Computed values

1. K2Lu(CO3)(PO4) in P21/m: r2SCAN meta-GGA mean Bader basin volume (K) 19.8 Å³, mean Bader basin volume (Lu) 12.6 Å³, mean Bader basin volume (C) 3.5 Å³, mean Bader basin volume (P) 2.9 Å³, mean Bader basin volume (O) 17.2 Å³
2. YInGa2I6 in R3: r²SCAN+rVV10 mean Bader basin volume (Y) 16.1 Å³, mean Bader basin volume (In) 32.2 Å³, mean Bader basin volume (Ga) 24.0 Å³, mean Bader basin volume (I) 50.9 Å³
3. Mn2WO5 in C2/c: r²SCAN+U mean Bader basin volume (Mn) 10.4 Å³, mean Bader basin volume (W) 8.5 Å³, mean Bader basin volume (O) 13.1 Å³
4. Sr3Ir2Ga4 in C2/m: r2SCAN meta-GGA mean Bader basin volume (Sr) 19.8 Å³, mean Bader basin volume (Ir) 29.5 Å³, mean Bader basin volume (Ga) 23.7 Å³
5. LaSc2Au4Al in R-3m: r2SCAN meta-GGA mean Bader basin volume (La) 23.2 Å³, mean Bader basin volume (Sc) 11.1 Å³, mean Bader basin volume (Au) 28.4 Å³, mean Bader basin volume (Al) 10.4 Å³
6. Y6AsTe5 in C2/m: r²SCAN+rVV10 mean Bader basin volume (Y) 17.1 Å³, mean Bader basin volume (As) 34.5 Å³, mean Bader basin volume (Te) 40.6 Å³
7. Hf2AuZn16 in R3m: r2SCAN meta-GGA mean Bader basin volume (Hf) 16.6 Å³, mean Bader basin volume (Au) 21.4 Å³, mean Bader basin volume (Zn) 14.1 Å³
8. YScPd2Al4 in Amm2: r2SCAN meta-GGA mean Bader basin volume (Y) 15.4 Å³, mean Bader basin volume (Sc) 12.3 Å³, mean Bader basin volume (Pd) 31.1 Å³, mean Bader basin volume (Al) 13.7 Å³
9. Zr8C3N4 in C2/m: r2SCAN meta-GGA mean Bader basin volume (Zr) 13.1 Å³, mean Bader basin volume (C) 14.7 Å³, mean Bader basin volume (N) 12.8 Å³
10. Ag3Ni2RhO6 in C2/m: r²SCAN+U mean Bader basin volume (Ag) 17.9 Å³, mean Bader basin volume (Ni) 8.2 Å³, mean Bader basin volume (Rh) 10.7 Å³, mean Bader basin volume (O) 10.7 Å³
11. SrCaHfSnO6 in F-43m: r2SCAN meta-GGA mean Bader basin volume (Sr) 16.8 Å³, mean Bader basin volume (Ca) 13.7 Å³, mean Bader basin volume (Hf) 9.4 Å³, mean Bader basin volume (Sn) 9.1 Å³, mean Bader basin volume (O) 14.3 Å³
12. PtP2S6 in C2: r²SCAN+rVV10 mean Bader basin volume (Pt) 16.2 Å³, mean Bader basin volume (P) 10.9 Å³, mean Bader basin volume (S) 24.8 Å³
13. NaLiMnTe2 in P3m1: r²SCAN+rVV10 mean Bader basin volume (Na) 10.2 Å³, mean Bader basin volume (Li) 3.8 Å³, mean Bader basin volume (Mn) 17.2 Å³, mean Bader basin volume (Te) 50.9 Å³
14. HoMn2Si2 in I4/mmm: r2SCAN meta-GGA mean Bader basin volume (Ho) 15.3 Å³, mean Bader basin volume (Mn) 13.0 Å³, mean Bader basin volume (Si) 18.3 Å³
15. CoAsO2Cl in P2_1/m: r²SCAN+U mean Bader basin volume (Co) 10.4 Å³, mean Bader basin volume (As) 14.9 Å³, mean Bader basin volume (O) 11.9 Å³, mean Bader basin volume (Cl) 24.8 Å³
16. LaPdP in P6_3/mmc: r2SCAN meta-GGA mean Bader basin volume (La) 20.8 Å³, mean Bader basin volume (Pd) 20.6 Å³, mean Bader basin volume (P) 22.1 Å³
17. SmCuPb in P6_3/mmc: r2SCAN meta-GGA mean Bader basin volume (Sm) 20.3 Å³, mean Bader basin volume (Cu) 18.6 Å³, mean Bader basin volume (Pb) 31.8 Å³
18. Na2LaNpO6 in P2_1/c: r2SCAN meta-GGA mean Bader basin volume (Na) 8.7 Å³, mean Bader basin volume (La) 19.1 Å³, mean Bader basin volume (Np) 13.2 Å³, mean Bader basin volume (O) 16.0 Å³
19. Ti4Fe3Pt in P4/mmm: r2SCAN meta-GGA mean Bader basin volume (Ti) 9.9 Å³, mean Bader basin volume (Fe) 16.4 Å³, mean Bader basin volume (Pt) 23.5 Å³
20. Sr6Zn2In in Immm: r2SCAN meta-GGA mean Bader basin volume (Sr) 28.9 Å³, mean Bader basin volume (Zn) 48.3 Å³, mean Bader basin volume (In) 72.1 Å³
21. LiCu6Al6 in Immm: r2SCAN meta-GGA mean Bader basin volume (Li) 3.8 Å³, mean Bader basin volume (Cu) 17.9 Å³, mean Bader basin volume (Al) 11.3 Å³
22. C19H12INO in P2_1: r²SCAN+rVV10 mean Bader basin volume (C) 10.8 Å³, mean Bader basin volume (H) 6.5 Å³, mean Bader basin volume (O) 16.6 Å³, mean Bader basin volume (N) 9.5 Å³, mean Bader basin volume (I) 45.8 Å³
23. IrP4 in P2_1/c: r2SCAN meta-GGA mean Bader basin volume (Ir) 17.5 Å³, mean Bader basin volume (P) 15.2 Å³
24. Zr4CoGa12 in Im-3m: r2SCAN meta-GGA mean Bader basin volume (Zr) 15.1 Å³, mean Bader basin volume (Co) 13.8 Å³, mean Bader basin volume (Ga) 17.2 Å³